Computed values

transition-state theory on rev-vdW-DF2//r2SCAN+rVV10 gives the reaction RuCpEt(CO)2 → Ru(C5H5)Et(CO)* + CO* (RuCpEt(CO)2 = dicarbonyl(cyclopentadienyl)(ethyl)ruthenium) on bare platinum(111) (1.07 nm² cell, gas at 10 Pa) (remark: this method missed its lab check on sticking probabilities; its electronic state is in doubt) a log10(k/s⁻¹) from the adsorbed state at 250 °C of 9.4.
transition-state theory on HSE06-D3(BJ)//r2SCAN+rVV10 gives the reaction Ru(tmm)(CO)3 → Ru(tmm)(CO)2* + CO (Ru(tmm)(CO)3 = tricarbonyl(trimethylenemethane)ruthenium) at a full inhibitor layer of butanethiol (bound by BuSH + OH* → C4H9S* + H2O; 3.0 per nm²) on hydroxylated monoclinic ZrO2(-111), with 4.5 bridging OH per nm² (1.33 nm² cell, gas at 10 Pa) (remark: not checked against measurements; an unconfirmed saddle; with estimated vibrations) a log10(k/s⁻¹) from the adsorbed state at 250 °C of -6.3.
transition-state theory on rev-vdW-DF2//r2SCAN+rVV10 gives the reaction AlEt3 → AlEt2* + Et* (AlEt3 = triethylaluminium) at a full inhibitor layer of (dimethylamino)trimethylsilane (bound by SiMe3(NMe2) → SiC5H14N* + ½ H2; 2.0 per nm²), less one molecule per cell, on bare Mo(110) (1.54 nm² cell, gas at 10 Pa) (remark: not checked against measurements; with estimated vibrations) a log10(k/s⁻¹) from the adsorbed state at 250 °C of 10.0.
transition-state theory on ωB97M-V//r2SCAN+rVV10 predicts that the reaction O-H* + Ru(cymene)(chd) → O-Ru(chd)(cymene·H)* (Ru(cymene)(chd) = (1,3-cyclohexadiene)(p-cymene)ruthenium) at a full inhibitor layer of (dimethylamino)trimethylsilane (bound by SiMe3(NMe2) + H* → SiC3H9* + C2H7N; 0.7 per nm²) on model SiOCH: methylated a-SiO2, 2.8 Si-CH3 nm⁻², 1.4 OH nm⁻² (1.45 nm² cell, gas at 10 Pa) (remark: not checked against measurements; an unconfirmed saddle; one patch of a glass that a learned potential made; the slab may have a lower form; with estimated vibrations) has a log10(k/s⁻¹) from the adsorbed state at 250 °C of -13.1.
transition-state theory on optB88-vdW//r2SCAN+rVV10 predicts that the reaction [C5H7O2]* + HfCl4 → Cl* + [C5H7O2]HfCl3* at a full inhibitor layer of acetylacetone (enol) (bound by Hacac → C5H7O2* + ½ H2; 3.4 per nm²) on bare TiN(100) (1.78 nm² cell, gas at 10 Pa) (remark: not checked against measurements; an unconfirmed saddle; with estimated vibrations) has a log10(k/s⁻¹) from the adsorbed state at 250 °C of 0.7.
transition-state theory on optB88-vdW//r2SCAN+rVV10 gives the reaction Hf(NMe2)4 → Hf(NMe2)3* + NMe2* (Hf(NMe2)4 = tetrakis(dimethylamido)hafnium) at a full inhibitor layer of diethyl sulfide (bound by Et2S → C2H5S* + C2H5*; 2.7 per nm²), less one molecule per cell, on bare tungsten(110) (1.48 nm² cell, gas at 10 Pa) (remark: not checked against measurements; from a constrained structure, not a true saddle; the inhibitors move aside, over an unknown barrier; the top may be a constrained point on the way into the layer; with estimated vibrations) a log10(k/s⁻¹) from the adsorbed state at 250 °C of 0.7.
transition-state theory on optB88-vdW//r2SCAN+rVV10 predicts that the reaction CoCp(CO)2 → Co(C5H5)(CO)* + CO (CoCp(CO)2 = dicarbonyl(cyclopentadienyl)cobalt) on amorphous Al2O3 surface bearing 7.2 OH groups per nm² (1.11 nm² cell, gas at 10 Pa) (remark: r2SCAN+rVV10 missed its lab check on sticking probabilities; includes a surface proton's move; one patch of a glass that a learned potential made; the slab has a lower form; with estimated vibrations) has a log10(k/s⁻¹) from the adsorbed state at 250 °C of -0.8.
transition-state theory on HSE06-D3(BJ)//r2SCAN+rVV10 gives the reaction [C2H3O2]* + MoO2Cl2 → Cl* + [C2H3O2]MoO2Cl* at a full inhibitor layer of acetic acid (bound by AcOH + OH* → C2H3O2* + H2O; 5.7 per nm²), less one molecule per cell, on wz-CoO(0001) with 5.7 bridging OH nm⁻², as a model of the native oxide on cobalt (1.40 nm² cell, gas at 10 Pa) (remark: not checked against measurements; from a constrained structure, not a true saddle; with estimated vibrations) a log10(k/s⁻¹) from the adsorbed state at 400 °C of 3.8.
transition-state theory on rev-vdW-DF2//r2SCAN+rVV10 gives the reaction Si-H* + Si3H8 → Si-SiH2(SiH3)* + SiH4 on H-passivated Si(100)-2×1 with each dimer atom bonded to one H (1.18 nm² cell, gas at 10 Pa) (remark: this method missed its lab check on sticking probabilities; with estimated vibrations) a log10(k/s⁻¹) from the adsorbed state at 250 °C of -8.5.
transition-state theory on optB88-vdW//r2SCAN+rVV10 gives the reaction O-H* + Ru(EtCp)(dmpd) → O-Ru(dmpd)* + EtCpH (Ru(EtCp)(dmpd) = (2,4-dimethylpentadienyl)(ethylcyclopentadienyl)ruthenium) on Cu2O(100) model of the Cu native oxide, with 5.6 bridging OH sites per nm² (1.43 nm² cell, gas at 10 Pa) (remark: r2SCAN+rVV10 missed its lab check on sticking probabilities; a higher saddle may lie on the way; crowded by its periodic images; with estimated vibrations) a log10(k/s⁻¹) from the adsorbed state at 250 °C of -4.9.
transition-state theory on rev-vdW-DF2//r2SCAN+rVV10 gives the reaction HfCl4 → HfCl3* + Cl* at a full inhibitor layer of aniline (bound by aniline + OH* → C6H6N* + H2O; 4.3 per nm²) on amorphous InGaZnO4 surface bearing 6.9 OH groups per nm² (1.16 nm² cell, gas at 10 Pa) (remark: not checked against measurements; an unconfirmed saddle; one patch of a glass that a learned potential made; the slab has a lower form; with estimated vibrations) a log10(k/s⁻¹) from the adsorbed state at 250 °C of -4.8.
transition-state theory on optB88-vdW//r2SCAN+rVV10 predicts that the reaction N-H* + Ru(EtCp)2 → N-Ru(EtCp)* + EtCpH (Ru(EtCp)2 = bis(ethylcyclopentadienyl)ruthenium) at a full inhibitor layer of pivalic acid (bound by tBuCOOH + NH2* → C5H9O2* + NH3; 3.4 per nm²) on NH2/NH-terminated amorphous Si3N4 (4.3 NH2/nm², 4.3 NH/nm²) (1.16 nm² cell, gas at 10 Pa) (remark: not checked against measurements; a structure isn't fully relaxed; from a constrained structure, not a true saddle; its edge-sharing tetrahedra may be unusually reactive; one patch of a glass that a learned potential made; the slab has a lower form; with estimated vibrations) has a log10(k/s⁻¹) from the adsorbed state at 250 °C of -80.2.
transition-state theory on optB88-vdW//r2SCAN+rVV10 gives the reaction C3H9Si* + H2O → C3H10OSi + H* at a full inhibitor layer of (dimethylamino)trimethylsilane (bound by SiMe3(NMe2) + H* → SiC3H9* + C2H7N; 3.9 per nm²) on amorphous Ta2O5 with 4.7 OH per nm² (1.27 nm² cell, gas at 10 Pa) (remark: r2SCAN+rVV10 missed its lab check on layers' densities and losses; a higher saddle may lie on the way; one patch of a glass that a learned potential made; the slab has a lower form; with estimated vibrations) a log10(k/s⁻¹) from the adsorbed state at 250 °C of -3.2.
transition-state theory on optB88-vdW//r2SCAN+rVV10 gives the reaction [C6H17N2Si]* + Ta(NMe2)5 → NMe2* + [C6H17N2Si]Ta(NMe2)4* (Ta(NMe2)5 = pentakis(dimethylamido)tantalum) at a full inhibitor layer of bis(dimethylamino)dimethylsilane (bound by SiMe2(NMe2)2 → SiC6H17N2* + ½ H2; 1.9 per nm²) on bare Ru(0001) (1.57 nm² cell, gas at 10 Pa) (remark: not checked against measurements; from a constrained structure, not a true saddle; with estimated vibrations) a log10(k/s⁻¹) from the adsorbed state at 250 °C of -22.4.
transition-state theory on optB88-vdW//r2SCAN+rVV10 predicts that the reaction O-[C6H11]* + HfCp(NMe2)3 → O-Hf(C5H5)(NMe2)2* + [C6H11]NMe2 (HfCp(NMe2)3 = (cyclopentadienyl)tris(dimethylamido)hafnium) at a full inhibitor layer of 3-hexyne (bound by hexyne + H* → C6H11*; 2.5 per nm²), less one molecule per cell, on amorphous HfO2 with 6.7 OH per nm² (1.19 nm² cell, gas at 10 Pa) (remark: not checked against measurements; an unconfirmed saddle; one patch of a glass that a learned potential made; with estimated vibrations) has a log10(k/s⁻¹) from the adsorbed state at 250 °C of -3.8.
transition-state theory on HSE06-D3(BJ)//r2SCAN+rVV10 predicts that the reaction Ge-H* + SiHCl3 → Ge-SiHCl2* + HCl on Si0.5Ge0.5(100)-(2×1), with one H on each dimer atom (1.22 nm² cell, gas at 10 Pa) (remark: r2SCAN+rVV10 missed its lab check on sticking probabilities; an upper limit; one random arrangement of the alloy; other bonds change too; with estimated vibrations) has a log10(k/s⁻¹) from the adsorbed state at 250 °C of -4.1.
transition-state theory on rev-vdW-DF2//r2SCAN+rVV10 gives the reaction MeSH → CH3S* + H* (by C-H scission; MeSH = methanethiol) on bare copper(111) (0.88 nm² cell, gas at 10 Pa) (remark: this method missed its lab check on sticking probabilities; with estimated vibrations) a log10(k/s⁻¹) from the adsorbed state at 250 °C of -0.2.
transition-state theory on HSE06-D3(BJ)//r2SCAN+rVV10 predicts that the reaction O-H* + Hf(NMe2)4 → O-Hf(NMe2)3* + HNMe2 (Hf(NMe2)4 = tetrakis(dimethylamido)hafnium) at a full inhibitor layer of butylphosphonic acid (bound by BuPO3H2 + OH* → PC4H10O3* + H2O; 3.4 per nm²), less one molecule per cell, on amorphous TiO2 surface bearing 4.1 OH groups per nm² (1.46 nm² cell, gas at 10 Pa) (remark: not checked against measurements; an unconfirmed saddle; one patch of a glass that a learned potential made; the reference layer relaxed to a lower form; with estimated vibrations) has a log10(k/s⁻¹) from the adsorbed state at 250 °C of 3.9.
transition-state theory on HSE06-D3(BJ)//r2SCAN+rVV10 gives the reaction O-H* + HfCp(NMe2)3 → O-Hf(NMe2)3* + CpH (HfCp(NMe2)3 = (cyclopentadienyl)tris(dimethylamido)hafnium) on amorphous Si2N2O (1.7 NH2/nm², 3.4 OH/nm², 3.4 NH/nm²) (1.18 nm² cell, gas at 10 Pa) (remark: r2SCAN+rVV10 missed its lab check on sticking probabilities; its edge-sharing tetrahedra may be unusually reactive; one patch of a glass that a learned potential made; the slab has a lower form; with estimated vibrations) a log10(k/s⁻¹) from the adsorbed state at 250 °C of 3.4.
transition-state theory on HSE06-D3(BJ)//r2SCAN+rVV10 gives the reaction Ru(tmm)(CO)3 → Ru(tmm)(CO)2* + CO (Ru(tmm)(CO)3 = tricarbonyl(trimethylenemethane)ruthenium) at a full inhibitor layer of trimethoxy(propyl)silane (bound by Si(nPr)(OMe)3 + H* → SiC5H13O2* + CH4O; 2.0 per nm²), less one molecule per cell, on amorphous WO3, OH coverage 4.1 nm⁻² (native WOx model) (1.46 nm² cell, gas at 10 Pa) (remark: not checked against measurements; from a constrained structure, not a true saddle; one patch of a glass that a learned potential made; with estimated vibrations) a log10(k/s⁻¹) from the adsorbed state at 250 °C of -8.0.